Relaxed structures from a DFT study of Au on Pt's site at the 1/2⟨110⟩ 60° dislocation in Pt (Fm-3m)

They can include metastable forms and reference structures, such as a clean host or a free molecule. Learned potentials proposed many of the starting structures, and made any amorphous part.

The defect in the dipole's cell (AuPt629), relaxed in PBEsol with the first 426 atoms held:
630
Lattice="42.2779 0 -0.6929 1.1936 27.1104 0.6847 0 0 8.3149" pbc="T T T"
Pt 24.826 0.915 -0.37
Pt 19.886 1.14 -0.294
Pt 26.504 3.087 -0.287
Pt 14.929 1.365 -0.198
Pt 28.166 5.28 -0.194
Pt 23.306 5.441 -0.23
Pt 25.012 7.633 -0.173
Pt 39.349 7.726 -0.17
Pt 31.406 2.979 -0.138
Pt 41.211 3.319 -0.053
Pt 33.006 5.25 -0.098
Pt 37.839 5.403 -0.083
Pt 29.799 7.508 -0.136
Pt 34.577 7.553 -0.115
Pt 26.667 9.852 -0.117
Pt 36.293 3.096 -0.031
Pt 23.578 12.271 -0.046
Pt 20.491 14.74 0.061
Pt 22.11 16.962 0.119
Pt 6.497 8.136 0.16
Pt 23.827 19.183 0.162
Pt 19.104 19.406 0.208
Pt 20.867 21.591 0.25
Pt 3.283 10.302 0.276
Pt 22.611 23.738 0.27
Pt 24.325 25.874 0.278
Pt 1.832 7.935 0.397
Pt 19.376 26.111 0.375
Pt 3.902 3.552 0.641
Pt 0.425 5.613 0.55
Pt 2.385 1.282 0.67
Pt 5.384 5.79 0.67
Pt 7.409 1.505 0.841
Pt 27.291 0.828 1.023
Pt 22.359 1.022 1.047
Pt 17.409 1.259 1.143
Pt 24.053 3.176 1.091
Pt 12.444 1.446 1.191
Pt 28.954 3.017 1.151
Pt 19.124 3.394 1.151
Pt 9.064 3.68 1.159
Pt 30.59 5.237 1.244
Pt 25.738 5.352 1.16
Pt 20.866 5.542 1.173
Pt 15.929 5.752 1.247
Pt 27.405 7.556 1.227
Pt 22.625 7.728 1.214
Pt 41.734 7.829 1.162
Pt 14.135 3.605 1.255
Pt 35.419 5.313 1.308
Pt 40.266 5.507 1.277
Pt 10.762 5.854 1.346
Pt 32.19 7.507 1.269
Pt 36.963 7.631 1.253
Pt 17.899 7.949 1.26
Pt 13.284 8.148 1.343
Pt 29.034 9.793 1.27
Pt 24.306 9.941 1.27
Pt 19.616 10.17 1.302
Pt 25.925 12.167 1.324
Pt 42.171 1.156 1.377
Pt 38.747 3.204 1.353
Pt 8.763 8.133 1.436
Pt 14.958 10.408 1.369
Pt 21.236 12.392 1.36
Pt 16.558 12.638 1.411
Pt 22.828 14.614 1.423
Pt 2.049 26.11 1.411
Pt 7.009 26.345 1.436
Pt 10.299 10.499 1.458
Pt 11.866 12.784 1.473
Pt 18.149 14.861 1.467
Pt 13.451 15.044 1.499
Pt 8.742 15.061 1.545
Pt 19.773 17.083 1.526
Pt 15.062 17.283 1.539
Pt 10.327 17.362 1.539
Pt 7.154 19.589 1.536
Pt 3.893 21.74 1.505
Pt 8.726 21.892 1.52
Pt 5.439 24.047 1.453
Pt 5.625 10.413 1.583
Pt 7.17 12.741 1.56
Pt 4.032 14.919 1.631
Pt 5.595 17.263 1.58
Pt 21.477 19.298 1.577
Pt 16.719 19.502 1.596
Pt 11.931 19.631 1.558
Pt 23.322 21.483 1.603
Pt 13.566 21.857 1.617
Pt 25.098 23.625 1.606
Pt 10.327 24.161 1.561
Pt 4.186 8.041 1.68
Pt 0.937 10.184 1.742
Pt 2.468 12.557 1.679
Pt 18.426 21.693 1.653
Pt 20.14 23.853 1.695
Pt 15.229 24.049 1.711
Pt 21.849 25.993 1.715
Pt 11.971 26.372 1.709
Pt 16.908 26.219 1.792
Pt 2.878 5.714 1.933
Pt 1.406 3.435 2.005
Pt 4.893 1.414 2.082
Pt 6.46 3.672 2.175
Pt 24.826 0.915 2.402
Pt 19.886 1.14 2.478
Pt 9.943 1.492 2.474
Pt 26.504 3.087 2.484
Pt 21.594 3.28 2.498
Pt 23.306 5.441 2.541
Pt 14.929 1.365 2.573
Pt 31.406 2.979 2.634
Pt 16.637 3.508 2.587
Pt 28.166 5.28 2.577
Pt 18.411 5.65 2.59
Pt 8.079 5.824 2.644
Pt 29.799 7.508 2.636
Pt 25.012 7.633 2.599
Pt 39.349 7.726 2.602
Pt 20.252 7.835 2.617
Pt 36.293 3.096 2.741
Pt 41.211 3.319 2.719
Pt 11.615 3.668 2.662
Pt 33.006 5.25 2.674
Pt 37.839 5.403 2.688
Pt 13.394 5.828 2.683
Pt 34.577 7.553 2.657
Pt 15.576 8.061 2.684
Pt 26.667 9.852 2.654
Pt 21.955 10.049 2.667
Pt 17.285 10.295 2.717
Pt 23.578 12.271 2.726
Pt 11.017 8.177 2.773
Pt 12.629 10.482 2.798
Pt 18.898 12.518 2.77
Pt 14.214 12.732 2.826
Pt 20.491 14.74 2.833
Pt 2.986 23.939 2.84
Pt 4.534 26.236 2.789
Pt 6.497 8.136 2.932
Pt 7.97 10.47 2.898
Pt 9.519 12.784 2.899
Pt 15.803 14.967 2.87
Pt 11.096 15.078 2.904
Pt 22.11 16.962 2.891
Pt 17.423 17.193 2.923
Pt 7.96 17.331 2.938
Pt 12.695 17.344 2.923
Pt 23.827 19.183 2.934
Pt 4.767 19.512 2.939
Pt 9.541 19.634 2.925
Pt 6.312 21.83 2.886
Pt 11.142 21.902 2.95
Pt 7.883 24.131 2.87
Pt 9.486 26.403 2.935
Pt 3.283 10.302 3.048
Pt 4.817 12.664 3.001
Pt 6.387 15.004 2.968
Pt 19.104 19.406 2.98
Pt 14.325 19.58 2.967
Pt 20.867 21.591 3.021
Pt 15.994 21.783 3.035
Pt 22.611 23.738 3.042
Pt 12.779 24.121 3.044
Pt 24.325 25.874 3.05
Pt 17.681 23.958 3.103
Pt 19.376 26.111 3.147
Pt 1.832 7.935 3.169
Pt 14.443 26.308 3.173
Pt 0.425 5.613 3.322
Pt 2.385 1.282 3.441
Pt 3.902 3.552 3.412
Pt 5.385 5.79 3.442
Pt 7.409 1.505 3.613
Pt 27.291 0.828 3.794
Pt 22.359 1.022 3.818
Pt 17.409 1.259 3.915
Pt 28.954 3.017 3.923
Pt 24.053 3.176 3.863
Pt 19.124 3.394 3.923
Pt 9.064 3.68 3.931
Pt 25.738 5.352 3.931
Pt 20.866 5.543 3.944
Pt 41.734 7.829 3.933
Pt 12.444 1.446 3.963
Pt 14.135 3.605 4.027
Pt 30.59 5.237 4.016
Pt 40.266 5.507 4.048
Pt 15.929 5.752 4.018
Pt 32.19 7.507 4.04
Pt 27.405 7.556 3.998
Pt 36.963 7.631 4.025
Pt 22.625 7.728 3.986
Pt 17.9 7.949 4.032
Pt 29.034 9.793 4.042
Pt 24.306 9.941 4.042
Pt 42.171 1.156 4.149
Pt 38.747 3.204 4.125
Pt 35.419 5.313 4.079
Pt 10.763 5.854 4.118
Pt 13.284 8.148 4.114
Pt 19.616 10.17 4.074
Pt 14.958 10.408 4.14
Pt 25.925 12.167 4.095
Pt 21.236 12.392 4.132
Pt 8.763 8.133 4.208
Pt 10.299 10.499 4.23
Pt 16.558 12.638 4.183
Pt 11.866 12.784 4.245
Pt 22.828 14.614 4.195
Pt 18.149 14.861 4.239
Pt 5.439 24.047 4.225
Pt 2.049 26.11 4.182
Pt 7.009 26.345 4.208
Pt 7.17 12.741 4.331
Pt 13.451 15.044 4.271
Pt 8.742 15.061 4.316
Pt 19.773 17.083 4.298
Pt 15.062 17.283 4.311
Pt 10.327 17.362 4.311
Pt 21.477 19.298 4.349
Pt 7.153 19.589 4.308
Pt 11.931 19.631 4.33
Pt 3.893 21.74 4.277
Pt 8.726 21.892 4.292
Pt 10.327 24.161 4.332
Pt 5.625 10.413 4.355
Pt 2.468 12.557 4.45
Pt 4.032 14.919 4.403
Pt 5.595 17.263 4.352
Pt 16.719 19.502 4.367
Pt 23.322 21.483 4.375
Pt 18.426 21.693 4.425
Pt 13.566 21.857 4.389
Pt 25.097 23.625 4.377
Pt 4.186 8.041 4.452
Pt 0.937 10.184 4.514
Pt 20.14 23.853 4.467
Pt 15.229 24.049 4.482
Pt 21.849 25.992 4.487
Pt 11.971 26.372 4.48
Pt 16.908 26.219 4.564
Pt 2.878 5.714 4.705
Pt 1.406 3.435 4.777
Pt 4.894 1.414 4.854
Pt 6.46 3.672 4.947
Pt 24.826 0.915 5.174
Pt 19.886 1.14 5.25
Pt 9.943 1.492 5.246
Pt 14.929 1.365 5.345
Pt 26.504 3.087 5.256
Pt 21.594 3.28 5.27
Pt 28.166 5.28 5.349
Pt 23.306 5.441 5.313
Pt 31.406 2.979 5.406
Pt 16.638 3.508 5.359
Pt 11.615 3.668 5.433
Pt 33.006 5.25 5.445
Pt 18.412 5.65 5.362
Pt 8.079 5.824 5.416
Pt 29.799 7.508 5.408
Pt 25.012 7.633 5.37
Pt 34.577 7.553 5.428
Pt 39.349 7.726 5.373
Pt 20.252 7.835 5.389
Pt 26.667 9.852 5.426
Pt 21.955 10.049 5.439
Pt 36.293 3.096 5.513
Pt 41.211 3.319 5.491
Pt 37.839 5.403 5.46
Pt 13.394 5.828 5.455
Pt 15.576 8.061 5.456
Pt 11.017 8.177 5.545
Pt 17.285 10.295 5.489
Pt 23.578 12.271 5.498
Pt 18.898 12.518 5.542
Pt 12.629 10.482 5.569
Pt 14.214 12.732 5.597
Pt 20.491 14.74 5.604
Pt 15.803 14.967 5.641
Pt 2.986 23.939 5.612
Pt 7.883 24.131 5.642
Pt 4.534 26.236 5.56
Pt 6.497 8.136 5.703
Pt 7.97 10.47 5.67
Pt 9.519 12.784 5.67
Pt 6.387 15.004 5.739
Pt 11.096 15.078 5.675
Pt 22.11 16.962 5.663
Pt 17.423 17.193 5.695
Pt 7.96 17.331 5.71
Pt 12.695 17.344 5.695
Pt 23.827 19.183 5.705
Pt 4.767 19.512 5.711
Pt 9.541 19.634 5.697
Pt 14.325 19.58 5.739
Pt 6.312 21.83 5.658
Pt 11.142 21.902 5.722
Pt 9.486 26.403 5.706
Pt 3.283 10.302 5.819
Pt 4.817 12.664 5.772
Pt 19.104 19.406 5.751
Pt 20.867 21.591 5.793
Pt 15.994 21.783 5.807
Pt 22.61 23.738 5.813
Pt 12.779 24.121 5.815
Pt 24.325 25.874 5.822
Pt 1.832 7.935 5.94
Pt 17.68 23.958 5.875
Pt 19.376 26.111 5.919
Pt 14.443 26.308 5.944
Pt 0.425 5.613 6.093
Pt 2.385 1.282 6.213
Pt 3.902 3.552 6.184
Pt 5.385 5.79 6.213
Pt 7.409 1.505 6.384
Pt 27.291 0.828 6.566
Pt 22.359 1.022 6.59
Pt 24.053 3.176 6.634
Pt 17.409 1.259 6.687
Pt 12.444 1.446 6.735
Pt 28.954 3.017 6.695
Pt 19.124 3.394 6.695
Pt 9.064 3.68 6.702
Pt 25.738 5.352 6.703
Pt 20.866 5.543 6.716
Pt 41.734 7.829 6.705
Pt 14.135 3.605 6.798
Pt 30.59 5.237 6.788
Pt 40.266 5.507 6.82
Pt 15.929 5.752 6.79
Pt 32.19 7.507 6.812
Pt 27.405 7.556 6.77
Pt 36.963 7.631 6.797
Pt 22.625 7.728 6.758
Pt 17.9 7.949 6.803
Pt 29.034 9.793 6.814
Pt 24.306 9.941 6.814
Pt 19.616 10.17 6.846
Pt 42.171 1.156 6.921
Pt 38.747 3.204 6.897
Pt 35.419 5.313 6.851
Pt 10.762 5.854 6.889
Pt 13.284 8.148 6.886
Pt 14.958 10.408 6.912
Pt 25.925 12.167 6.867
Pt 21.236 12.392 6.904
Pt 8.763 8.133 6.98
Pt 10.299 10.499 7.002
Pt 16.558 12.638 6.954
Pt 11.866 12.784 7.017
Pt 22.828 14.614 6.966
Pt 18.149 14.861 7.011
Pt 13.451 15.044 7.042
Pt 3.893 21.74 7.048
Pt 5.439 24.047 6.996
Pt 2.049 26.11 6.954
Pt 7.009 26.345 6.979
Pt 5.625 10.413 7.126
Pt 7.17 12.741 7.103
Pt 8.742 15.061 7.088
Pt 19.773 17.083 7.07
Pt 5.595 17.263 7.123
Pt 15.062 17.283 7.083
Pt 10.327 17.362 7.083
Pt 21.477 19.298 7.12
Pt 16.719 19.502 7.139
Pt 7.153 19.589 7.08
Pt 11.931 19.631 7.101
Pt 23.322 21.483 7.147
Pt 8.726 21.892 7.063
Pt 25.097 23.625 7.149
Pt 10.327 24.161 7.104
Pt 4.186 8.041 7.224
Pt 2.468 12.557 7.222
Pt 4.032 14.919 7.174
Pt 18.426 21.693 7.196
Pt 13.566 21.857 7.16
Pt 20.14 23.853 7.239
Pt 0.937 10.184 7.286
Pt 15.229 24.049 7.254
Pt 21.849 25.992 7.259
Pt 16.908 26.219 7.336
Pt 11.971 26.372 7.252
Pt 1.406 3.435 7.549
Pt 2.878 5.714 7.477
Pt 4.893 1.414 7.625
Pt 6.46 3.672 7.718
Pt 9.943 1.492 8.018
Pt 21.594 3.28 8.042
Pt 16.637 3.508 8.131
Pt 18.411 5.65 8.134
Pt 11.615 3.668 8.205
Pt 8.079 5.824 8.187
Pt 13.393 5.828 8.227
Pt 20.252 7.835 8.16
Pt 15.576 8.061 8.227
Pt 21.955 10.049 8.211
Pt 11.017 8.177 8.317
Pt 17.285 10.295 8.261
Pt 12.629 10.482 8.341
Pt 18.898 12.518 8.314
Pt 4.533 26.236 8.332
Pt 7.97 10.47 8.442
Pt 14.214 12.732 8.369
Pt 9.519 12.784 8.442
Pt 15.803 14.967 8.413
Pt 11.096 15.078 8.447
Pt 6.312 21.83 8.429
Pt 2.986 23.939 8.384
Pt 7.883 24.131 8.414
Pt 4.817 12.664 8.544
Pt 6.387 15.004 8.511
Pt 17.423 17.193 8.467
Pt 7.96 17.331 8.482
Pt 12.695 17.344 8.467
Pt 4.767 19.512 8.483
Pt 9.541 19.634 8.468
Pt 14.325 19.58 8.511
Pt 11.142 21.902 8.493
Pt 9.485 26.403 8.478
Pt 15.994 21.783 8.578
Pt 17.68 23.958 8.647
Pt 12.779 24.121 8.587
Pt 14.443 26.308 8.716
Pt 29.761 0.768 -0.286
Pt 40.86 10.073 -0.264
Pt 42.399 12.442 -0.335
Pt 39.26 14.585 -0.26
Pt 36.134 9.878 -0.159
Pt 37.697 12.221 -0.212
Pt 31.402 9.777 -0.117
Pt 28.277 12.093 -0.077
Pt 32.986 12.079 -0.122
Pt 29.862 14.354 -0.05
Pt 34.558 14.399 -0.137
Pt 34.723 0.798 -0.022
Pt 39.683 1.032 0.01
Pt 25.169 14.495 0.011
Pt 31.43 16.643 -0.035
Pt 32.942 19.015 0.017
Pt 26.767 16.725 0.055
Pt 28.435 18.987 0.085
Pt 30.955 21.286 0.094
Pt 25.804 21.382 0.177
Pt 27.598 23.531 0.173
Pt 29.288 25.693 0.238
Pt 32.659 23.471 0.278
Pt 34.32 25.642 0.567
Pt 36.33 21.347 0.706
Pt 39.344 25.86 0.743
Pt 37.823 23.589 0.758
Pt 42.798 23.825 0.776
Pt 41.302 21.533 0.856
Pt 39.91 19.206 1.015
Pt 40.05 12.327 1.114
Pt 41.609 14.701 1.06
Pt 38.447 16.834 1.141
Pt 38.499 9.968 1.181
Pt 35.341 12.135 1.226
Pt 36.914 14.463 1.195
Pt 32.248 0.742 1.254
Pt 33.849 3.012 1.321
Pt 33.768 9.811 1.255
Pt 30.632 12.062 1.29
Pt 32.21 14.359 1.295
Pt 33.758 16.674 1.296
Pt 35.228 19 1.277
Pt 37.2 0.908 1.4
Pt 27.514 14.403 1.368
Pt 29.097 16.654 1.398
Pt 30.69 18.964 1.441
Pt 24.44 16.837 1.476
Pt 26.148 19.071 1.514
Pt 28.342 21.309 1.518
Pt 30.115 23.474 1.547
Pt 2.381 19.418 1.587
Pt 33.657 21.316 1.562
Pt 26.804 25.77 1.624
Pt 0.871 17.069 1.68
Pt 31.79 25.651 1.724
Pt 35.271 23.475 1.989
Pt 36.839 25.73 2.095
Pt 41.838 25.987 2.12
Pt 38.847 21.427 2.233
Pt 40.321 23.708 2.175
Pt 42.277 19.315 2.328
Pt 42.398 12.441 2.436
Pt 40.795 16.955 2.445
Pt 29.761 0.768 2.485
Pt 40.86 10.073 2.507
Pt 39.263 14.582 2.512
Pt 37.55 19.096 2.5
Pt 36.133 9.876 2.613
Pt 32.985 12.082 2.649
Pt 37.698 12.215 2.561
Pt 34.558 14.401 2.634
Pt 36.107 16.723 2.608
Pt 34.725 0.799 2.749
Pt 31.402 9.779 2.654
Pt 28.278 12.093 2.695
Pt 29.863 14.354 2.721
Pt 31.428 16.642 2.739
Pt 39.685 1.033 2.781
Pt 25.168 14.495 2.782
Pt 26.766 16.725 2.826
Pt 32.955 19.009 2.77
Pt 28.434 18.987 2.861
Pt 30.987 21.292 2.862
Pt 25.809 21.383 2.949
Pt 1.464 21.639 2.91
Pt 27.601 23.531 2.946
Pt 3.231 17.174 3.008
Pt 32.677 23.463 3.043
Pt 29.289 25.693 3.009
Pt 1.679 14.814 3.075
Pt 34.323 25.643 3.337
Pt 36.339 21.352 3.481
Pt 37.828 23.592 3.53
Pt 42.799 23.826 3.547
Pt 39.347 25.862 3.515
Pt 41.307 21.533 3.629
Pt 41.609 14.701 3.832
Pt 39.91 19.207 3.779
Pt 40.05 12.327 3.887
Pt 38.448 16.836 3.912
Pt 32.249 0.742 4.025
Pt 33.768 9.811 4.027
Pt 38.499 9.968 3.953
Pt 35.341 12.136 3.997
Pt 36.914 14.467 3.959
Pt 35.237 19.002 4.022
Pt 33.849 3.012 4.093
Pt 30.632 12.062 4.062
Pt 27.514 14.403 4.14
Pt 32.21 14.359 4.067
Pt 33.76 16.676 4.071
Pt 37.201 0.909 4.172
Pt 29.097 16.654 4.171
Pt 24.44 16.837 4.248
Pt 30.694 18.967 4.201
Pt 26.147 19.071 4.284
Pt 28.351 21.311 4.29
Pt 33.666 21.315 4.341
Pt 30.122 23.475 4.316
Pt 2.38 19.419 4.358
Pt 26.804 25.771 4.395
Pt 0.871 17.07 4.452
Pt 31.791 25.655 4.491
Pt 35.269 23.482 4.76
Pt 40.33 23.711 4.946
Pt 36.84 25.733 4.866
Pt 41.842 25.989 4.891
Pt 38.855 21.432 5.004
Pt 42.277 19.315 5.102
Pt 42.399 12.441 5.208
Pt 40.794 16.959 5.217
Pt 29.762 0.769 5.257
Pt 40.86 10.073 5.279
Pt 37.697 12.221 5.334
Pt 39.261 14.585 5.284
Pt 37.56 19.104 5.26
Pt 31.402 9.778 5.426
Pt 36.133 9.878 5.385
Pt 32.986 12.08 5.42
Pt 34.559 14.402 5.405
Pt 36.107 16.725 5.375
Pt 34.725 0.8 5.521
Pt 28.277 12.092 5.466
Pt 29.861 14.354 5.492
Pt 31.43 16.641 5.512
Pt 32.946 19.006 5.529
Pt 39.683 1.033 5.553
Pt 25.169 14.495 5.554
Pt 26.767 16.725 5.598
Pt 28.434 18.988 5.632
Pt 30.982 21.288 5.634
Pt 25.807 21.382 5.72
Pt 1.465 21.638 5.682
Pt 27.6 23.532 5.716
Pt 1.68 14.814 5.847
Pt 3.231 17.174 5.78
Pt 32.668 23.477 5.806
Pt 29.29 25.693 5.78
Pt 34.324 25.645 6.111
Pt 36.351 21.394 6.239
Pt 37.843 23.607 6.302
Pt 42.8 23.825 6.32
Pt 39.35 25.864 6.287
Pt 41.305 21.532 6.401
Pt 41.608 14.702 6.604
Pt 39.901 19.209 6.555
Pt 38.499 9.968 6.725
Pt 40.05 12.329 6.658
Pt 36.911 14.478 6.733
Pt 38.443 16.843 6.683
Pt 32.248 0.741 6.797
Pt 33.768 9.81 6.798
Pt 30.631 12.06 6.833
Pt 35.341 12.138 6.768
Pt 32.206 14.348 6.838
Pt 33.757 16.664 6.842
Au 35.234 19.044 6.812
Pt 37.199 0.907 6.944
Pt 33.849 3.012 6.865
Pt 27.514 14.403 6.911
Pt 29.098 16.654 6.942
Pt 24.441 16.837 7.02
Pt 30.703 18.963 6.975
Pt 26.146 19.072 7.056
Pt 2.382 19.418 7.13
Pt 28.34 21.31 7.06
Pt 33.588 21.338 7.109
Pt 30.117 23.475 7.086
Pt 0.871 17.069 7.224
Pt 26.804 25.77 7.167
Pt 31.788 25.654 7.265
Pt 35.257 23.472 7.537
Pt 36.834 25.729 7.639
Pt 40.325 23.708 7.72
Pt 41.84 25.988 7.664
Pt 38.842 21.429 7.776
Pt 42.277 19.316 7.871
Pt 40.793 16.959 7.987
Pt 37.563 19.091 8.056
Pt 36.105 16.717 8.156
Pt 1.465 21.638 8.454
Pt 1.68 14.814 8.619
Pt 3.231 17.174 8.552
